Computed values

Sc2TiZn3 [P4/mmm] by r²SCAN -> absorption cross section per particle volume (C_abs/V) for a small sphere immersed in water, 400 to 700 nm 17 μm²/μm³, absorption cross section per particle volume (C_abs/V) for a small sphere immersed in water, 700 to 1350 nm 6.1 μm²/μm³
YMg3Ag2 [P63/mmc] by r²SCAN -> absorption cross section per particle volume (C_abs/V) for a small sphere immersed in water, 400 to 700 nm 22 μm²/μm³, absorption cross section per particle volume (C_abs/V) for a small sphere immersed in water, 700 to 1350 nm 4.2 μm²/μm³
Y3Ni4 [Immm] by r²SCAN -> absorption cross section per particle volume (C_abs/V) for a small sphere immersed in water, 400 to 700 nm 15 μm²/μm³, absorption cross section per particle volume (C_abs/V) for a small sphere immersed in water, 700 to 1350 nm 4.8 μm²/μm³
L12 Pd3Pb by r²SCAN -> absorption cross section per particle volume (C_abs/V) for a small sphere immersed in water, 400 to 700 nm 12 μm²/μm³, absorption cross section per particle volume (C_abs/V) for a small sphere immersed in water, 700 to 1350 nm 1.9 μm²/μm³
ordered NiIn0.5Ga0.5 [P63/mmc] by r²SCAN -> absorption cross section per particle volume (C_abs/V) for a small sphere immersed in water, 400 to 700 nm 18 μm²/μm³, absorption cross section per particle volume (C_abs/V) for a small sphere immersed in water, 700 to 1350 nm 8.6 μm²/μm³
Ca2Pt4Ga3Ge [P-4m2] by r²SCAN -> absorption cross section per particle volume (C_abs/V) for a small sphere immersed in water, 400 to 700 nm 26 μm²/μm³, absorption cross section per particle volume (C_abs/V) for a small sphere immersed in water, 700 to 1350 nm 3.8 μm²/μm³
Y6CuS4 [Cmcm] by r²SCAN -> absorption cross section per particle volume (C_abs/V) for a small sphere immersed in water, 400 to 700 nm 34 μm²/μm³, absorption cross section per particle volume (C_abs/V) for a small sphere immersed in water, 700 to 1350 nm 7.1 μm²/μm³
MgPdAu6 [P-6m2] by r²SCAN -> absorption cross section per particle volume (C_abs/V) for a small sphere immersed in water, 400 to 700 nm 25 μm²/μm³, absorption cross section per particle volume (C_abs/V) for a small sphere immersed in water, 700 to 1350 nm 3.8 μm²/μm³
TiMoP2 [Imm2] by r²SCAN -> absorption cross section per particle volume (C_abs/V) for a small sphere immersed in water, 400 to 700 nm 11 μm²/μm³, absorption cross section per particle volume (C_abs/V) for a small sphere immersed in water, 700 to 1350 nm 3.6 μm²/μm³
ordered Mg0.8Zn0.2Au [P4/mmm] by r²SCAN -> absorption cross section per particle volume (C_abs/V) for a small sphere immersed in water, 400 to 700 nm 7.8 μm²/μm³, absorption cross section per particle volume (C_abs/V) for a small sphere immersed in water, 700 to 1350 nm 2.3 μm²/μm³
ScNi3Cu2 [P6/mmm] by r²SCAN -> absorption cross section per particle volume (C_abs/V) for a small sphere immersed in water, 400 to 700 nm 18 μm²/μm³, absorption cross section per particle volume (C_abs/V) for a small sphere immersed in water, 700 to 1350 nm 3.9 μm²/μm³
YMg2Rh3 [P-3m1] by r²SCAN -> absorption cross section per particle volume (C_abs/V) for a small sphere immersed in water, 400 to 700 nm 22 μm²/μm³, absorption cross section per particle volume (C_abs/V) for a small sphere immersed in water, 700 to 1350 nm 5.6 μm²/μm³
BaIrAgGa2 [P4/mmm] by r²SCAN -> absorption cross section per particle volume (C_abs/V) for a small sphere immersed in water, 400 to 700 nm 8.7 μm²/μm³, absorption cross section per particle volume (C_abs/V) for a small sphere immersed in water, 700 to 1350 nm 2.5 μm²/μm³
Y5AgAl2 [I4/mcm] by r²SCAN -> absorption cross section per particle volume (C_abs/V) for a small sphere immersed in water, 400 to 700 nm 33 μm²/μm³, absorption cross section per particle volume (C_abs/V) for a small sphere immersed in water, 700 to 1350 nm 5.0 μm²/μm³
CaY [R-3m] by r²SCAN -> absorption cross section per particle volume (C_abs/V) for a small sphere immersed in water, 400 to 700 nm 35 μm²/μm³, absorption cross section per particle volume (C_abs/V) for a small sphere immersed in water, 700 to 1350 nm 6.3 μm²/μm³
LaScCu2Si2 [P-3m1] by r²SCAN -> absorption cross section per particle volume (C_abs/V) for a small sphere immersed in water, 400 to 700 nm 16 μm²/μm³, absorption cross section per particle volume (C_abs/V) for a small sphere immersed in water, 700 to 1350 nm 6.3 μm²/μm³
NiAuZn [P21/m] by r²SCAN -> absorption cross section per particle volume (C_abs/V) for a small sphere immersed in water, 400 to 700 nm 17 μm²/μm³, absorption cross section per particle volume (C_abs/V) for a small sphere immersed in water, 700 to 1350 nm 5.1 μm²/μm³
Mg2In3Sn2 [P-1] by r²SCAN -> absorption cross section per particle volume (C_abs/V) for a small sphere immersed in water, 400 to 700 nm 4.7 μm²/μm³, absorption cross section per particle volume (C_abs/V) for a small sphere immersed in water, 700 to 1350 nm 1.4 μm²/μm³
Heusler TmAg2In by r²SCAN -> absorption cross section per particle volume (C_abs/V) for a small sphere immersed in water, 400 to 700 nm 18 μm²/μm³, absorption cross section per particle volume (C_abs/V) for a small sphere immersed in water, 700 to 1350 nm 5.9 μm²/μm³
Y2CuSn3 [Fmmm] by r²SCAN -> absorption cross section per particle volume (C_abs/V) for a small sphere immersed in water, 400 to 700 nm 14 μm²/μm³, absorption cross section per particle volume (C_abs/V) for a small sphere immersed in water, 700 to 1350 nm 3.5 μm²/μm³
EuNi2 [Fd-3m] by r²SCAN -> absorption cross section per particle volume (C_abs/V) for a small sphere immersed in water, 400 to 700 nm 15 μm²/μm³, absorption cross section per particle volume (C_abs/V) for a small sphere immersed in water, 700 to 1350 nm 4.6 μm²/μm³
Y6BiSb3Se2 [C2/m] by r²SCAN+rVV10 -> absorption cross section per particle volume (C_abs/V) for a small sphere immersed in water, 400 to 700 nm 12 μm²/μm³, absorption cross section per particle volume (C_abs/V) for a small sphere immersed in water, 700 to 1350 nm 12 μm²/μm³
Y3Pt2AuIn3 [P-62m] by r²SCAN -> absorption cross section per particle volume (C_abs/V) for a small sphere immersed in water, 400 to 700 nm 15 μm²/μm³, absorption cross section per particle volume (C_abs/V) for a small sphere immersed in water, 700 to 1350 nm 5.1 μm²/μm³
Sc2Zn2Ga [P4/mbm] by r²SCAN -> absorption cross section per particle volume (C_abs/V) for a small sphere immersed in water, 400 to 700 nm 18 μm²/μm³, absorption cross section per particle volume (C_abs/V) for a small sphere immersed in water, 700 to 1350 nm 5.4 μm²/μm³